Simulation summary

c-Si, C interstitial adjacent to substitutional Zn, M$_{tot}$ = 0 μ_B at q = 0, M$_{tot}$ = 1 μ_B at q = -1, metastable state at q = 0 | HISS (remark: the same atoms are lower as another defect; such values missed their lab check) | lattice relaxation energy in charge state 0, starting from the relaxed structure of charge state -1 0.08 eV | Huang–Rhys factor S for relaxation in charge state 0 from the geometry of charge state -1 2.4 | effective harmonic phonon energy of the q = 0 potential energy curve in the 0/-1 configuration coordinate diagram 32 meV | lattice relaxation energy in charge state -1, starting from the relaxed structure of charge state 0 0.08 eV | Huang–Rhys factor S for relaxation in charge state -1 from the geometry of charge state 0 2.5 | effective harmonic phonon energy of the q = -1 potential energy curve in the 0/-1 configuration coordinate diagram 31 meV
wurtzite GaN (P6$_{3}$mc), Ga-site Cd adjacent to Ga-site Ca, net spin moment: 1 μB for charge +1, 0 μB for charge 0 | r2SCAN (remark: the spin is unsure; may be a broken-symmetry spin state; one charge would lose its carrier to a band; depends on the cell's size; such values missed their lab check) | lattice relaxation energy in charge state +1, starting from the relaxed structure of charge state 0 0.15 eV | Huang–Rhys factor S for relaxation in charge state +1 from the geometry of charge state 0 2.1 | effective harmonic phonon energy of the q = +1 potential energy curve in the +1/0 configuration coordinate diagram 19 meV | lattice relaxation energy in charge state 0, starting from the relaxed structure of charge state +1 0.16 eV | Huang–Rhys factor S for relaxation in charge state 0 from the geometry of charge state +1 2.2 | effective harmonic phonon energy of the q = 0 potential energy curve in the +1/0 configuration coordinate diagram 24 meV
cubic Y$_{2}$O$_{3}$ (Ia$\bar{3}$), O interstitial, net spin moment: 0 μB for charge +2, 1 μB for charge +1 | HISS (remark: from an extrapolated curve; such values missed their lab check) | lattice relaxation energy in charge state +2, starting from the relaxed structure of charge state +1 2.63 eV
ordered Hf$_{0.5}$Zr$_{0.5}$O$_{2}$ (Pc), Hf-site Au, net spin moment: 0 μB for charge +1, 1 μB for charge 0 | r2SCAN (remark: such values missed their lab check) | lattice relaxation energy in charge state +1, starting from the relaxed structure of charge state 0 0.98 eV | Huang–Rhys factor S for relaxation in charge state +1 from the geometry of charge state 0 27 | effective harmonic phonon energy of the q = +1 potential energy curve in the +1/0 configuration coordinate diagram 30 meV | lattice relaxation energy in charge state 0, starting from the relaxed structure of charge state +1 1.42 eV | Huang–Rhys factor S for relaxation in charge state 0 from the geometry of charge state +1 51 | effective harmonic phonon energy of the q = 0 potential energy curve in the +1/0 configuration coordinate diagram 24 meV
monoclinic ZrO$_{2}$, Zr-site Ag, net spin moment: 1 μB for charge 0, 0 μB for charge -1 | HSE06 (remark: one charge is never the lowest (negative U); the same atoms are lower as another defect; from an extrapolated curve; such values missed their lab check) | lattice relaxation energy in charge state 0, starting from the relaxed structure of charge state -1 1.25 eV | Huang–Rhys factor S for relaxation in charge state 0 from the geometry of charge state -1 32
wurtzite AlN, Al-site As, net spin moment: 1 μB for charge +1, 0 μB for charge 0 | DD-r²SCAN (remark: one charge is never the lowest (negative U); such values missed their lab check) | lattice relaxation energy in charge state +1, starting from the relaxed structure of charge state 0 1.50 eV | lattice relaxation energy in charge state 0, starting from the relaxed structure of charge state +1 1.50 eV
BN (F$\bar{4}$3m), B vacancy defect, net spin moment: 2 μB for charge -1, 1 μB for charge -2 | r2SCAN (remark: such values missed their lab check) | lattice relaxation energy in charge state -1, starting from the relaxed structure of charge state -2 0.37 eV | Huang–Rhys factor S for relaxation in charge state -1 from the geometry of charge state -2 3.3 | effective harmonic phonon energy of the q = -1 potential energy curve in the -1/-2 configuration coordinate diagram 90 meV | lattice relaxation energy in charge state -2, starting from the relaxed structure of charge state -1 0.36 eV | Huang–Rhys factor S for relaxation in charge state -2 from the geometry of charge state -1 3.3 | effective harmonic phonon energy of the q = -2 potential energy curve in the -1/-2 configuration coordinate diagram 88 meV
3C-SiC, Si-site vanadium, net spin moment: 0 μB for charge +1, 1 μB for charge 0 | HISS (remark: such values missed their lab check) | lattice relaxation energy in charge state +1, starting from the relaxed structure of charge state 0 0.39 eV | Huang–Rhys factor S for relaxation in charge state +1 from the geometry of charge state 0 4.3 | effective harmonic phonon energy of the q = +1 potential energy curve in the +1/0 configuration coordinate diagram 83 meV | lattice relaxation energy in charge state 0, starting from the relaxed structure of charge state +1 0.40 eV | Huang–Rhys factor S for relaxation in charge state 0 from the geometry of charge state +1 4.5 | effective harmonic phonon energy of the q = 0 potential energy curve in the +1/0 configuration coordinate diagram 83 meV
diamond-cubic Ge (Fd-3m), Pd on Ge's site, net spin 1 μB at charge -1 and 0 μB at charge -2 | r2SCAN (remark: the spin is unsure; one charge would lose its carrier to a band; such values missed their lab check) | lattice relaxation energy in charge state -1, starting from the relaxed structure of charge state -2 0.05 eV | Huang–Rhys factor S for relaxation in charge state -1 from the geometry of charge state -2 4.7 | effective harmonic phonon energy of the q = -1 potential energy curve in the -1/-2 configuration coordinate diagram 10 meV | lattice relaxation energy in charge state -2, starting from the relaxed structure of charge state -1 0.06 eV | Huang–Rhys factor S for relaxation in charge state -2 from the geometry of charge state -1 5.0 | effective harmonic phonon energy of the q = -2 potential energy curve in the -1/-2 configuration coordinate diagram 11 meV
sapphire (Al$_{2}$O$_{3}$), Fe interstitial, net spin moment: 2 μB for charge +4, 1 μB for charge +3 | HISS (remark: an unsure charge correction; such values missed their lab check) | lattice relaxation energy in charge state +4, starting from the relaxed structure of charge state +3 1.05 eV | Huang–Rhys factor S for relaxation in charge state +4 from the geometry of charge state +3 13 | effective harmonic phonon energy of the q = +4 potential energy curve in the +4/+3 configuration coordinate diagram 74 meV | lattice relaxation energy in charge state +3, starting from the relaxed structure of charge state +4 1.09 eV | Huang–Rhys factor S for relaxation in charge state +3 from the geometry of charge state +4 13 | effective harmonic phonon energy of the q = +3 potential energy curve in the +4/+3 configuration coordinate diagram 76 meV
cubic Sc$_{2}$O$_{3}$, Sc-site Zr, 6-fold O-coordinated Sc site, mean distance 2.12 Å, total magnetic moment 1 μB for q = 0 and 0 μB for q = -1 | HISS (remark: one charge is never the lowest (negative U); such values missed their lab check) | lattice relaxation energy in charge state 0, starting from the relaxed structure of charge state -1 1.13 eV | Huang–Rhys factor S for relaxation in charge state 0 from the geometry of charge state -1 24 | effective harmonic phonon energy of the q = 0 potential energy curve in the 0/-1 configuration coordinate diagram 41 meV | lattice relaxation energy in charge state -1, starting from the relaxed structure of charge state 0 1.01 eV | Huang–Rhys factor S for relaxation in charge state -1 from the geometry of charge state 0 21 | effective harmonic phonon energy of the q = -1 potential energy curve in the 0/-1 configuration coordinate diagram 41 meV
beta-Si$_{3}$N$_{4}$, Si-site C adjacent to Si-site C, M$_{tot}$ = 0 μ_B at q = 0, M$_{tot}$ = 1 μ_B at q = -1, metastable state at q = -1 | r2SCAN (remark: one charge is never the lowest (negative U); the pair isn't bound at some charges; such values missed their lab check) | lattice relaxation energy in charge state 0, starting from the relaxed structure of charge state -1 1.11 eV | Huang–Rhys factor S for relaxation in charge state 0 from the geometry of charge state -1 12 | effective harmonic phonon energy of the q = 0 potential energy curve in the 0/-1 configuration coordinate diagram 86 meV | lattice relaxation energy in charge state -1, starting from the relaxed structure of charge state 0 0.75 eV | Huang–Rhys factor S for relaxation in charge state -1 from the geometry of charge state 0 9.1 | effective harmonic phonon energy of the q = -1 potential energy curve in the 0/-1 configuration coordinate diagram 73 meV